At the HSE06 hybrid DFT level, the (001) facet of Au$_{3}$Sn$_{2}$Ge$_{2}$ (C2/m, #12) (12.5 Å thin film) (remark: doubtful: it includes the strain energy of another functional's geometry) shows a surface energy per unit area of 0.77 J/m2.
According to MS0, the (001) facet of BaSnS$_{3}$ (Pnma, #62) (14.5 Å thin film) (remark: doubtful: it includes the strain energy of another functional's geometry) has a surface energy per unit area of 0.58 J/m2.
According to HISS, the (001) surface of BaAg4As2 (P42/mnm) (10.7 Å film) (remark: doubtful: it includes the strain energy of another functional's geometry) has a surface energy per unit area of 0.67 J/m2.
According to SCAN+rVV10, the (11$\bar{2}$0) facet of CaScB$_{4}$ (P6/mmm, #191) (9.5 Å thin film) (remark: doubtful: it includes the strain energy of another functional's geometry) has a surface energy per unit area of 2.24 J/m2.
According to DFT (PBEsol), the (110) facet of Mn$_{2}$PtPd (Pmmm, #47) (8.9 Å thin film) (remark: not the ground state) has a surface energy per unit area of 1.62 J/m2.
According to WC, the (001) facet of V (Pm$\bar{3}$n, #223) (11.2 Å thin film) (remark: doubtful: it includes the strain energy of another functional's geometry) has a surface energy per unit area of 2.81 J/m2. As measured, V (bcc, Im-3m) has a mean surface energy of 2.5 J/m².
At the HSEsol level, the (101) facet of Y$_{5}$AuCu$_{4}$ (P4/mmm, #123) (10.2 Å thin film) (remark: doubtful: it includes the strain energy of another functional's geometry) shows a surface energy per unit area of 1.43 J/m2.
At the HSE12s level, the (110) facet of Ba$_{2}$V$_{2}$O$_{7}$ (C2/m, #12) (18.5 Å thin film) (remark: doubtful: it includes the strain energy of another functional's geometry) shows a surface energy per unit area of 0.44 J/m2.
According to MACE-MPA-0 (machine-learned potential), the (010) surface of AgCu5 (Amm2) (6.6 Å film) has a surface energy per unit area of 1.21 J/m2.
According to DFT (PBEsol), the (110) facet of CoPt$_{4}$Ni (P4/mmm, #123) (3.8 Å thin film) has a surface energy per unit area of 2.46 J/m2.
At the MACE-MPA-0 (machine-learned potential) level, the (110) facet of Ga$_{2}$Si$_{2}$O$_{7}$ (C2/m, #12) (9.7 Å thin film) shows a surface energy per unit area of 0.40 J/m2.
At the SOGGA level, the (11$\bar{2}$0) facet of SrIn$_{2}$P$_{2}$ (R$\bar{3}$m, #166) (4.1 Å thin film) (remark: doubtful: it includes the strain energy of another functional's geometry) shows a surface energy per unit area of 0.65 J/m2.
At the HSE06 hybrid DFT level, the (0001) facet of MgAg$_{4}$Al$_{2}$ (R$\bar{3}$m, #166) (6.9 Å thin film) (remark: doubtful: it includes the strain energy of another functional's geometry) shows a surface energy per unit area of 0.68 J/m2.
At the r2SCAN meta-GGA level, the (110) facet of BaInTaO$_{5}$ (C2/c, #15) (11.0 Å thin film) shows a surface energy per unit area of 0.81 J/m2.
At the HSE06 hybrid DFT level, the (100) facet of In$_{3}$P$_{2}$As (C2, #5) (18.9 Å thin film) shows a surface energy per unit area of 0.65 J/m2.
According to HISS+SOC, the (100) facet of ZrAu$_{3}$ (Pmmn, #59) (12.0 Å thin film) (remark: doubtful: it includes the strain energy of another functional's geometry) has a surface energy per unit area of 1.53 J/m2.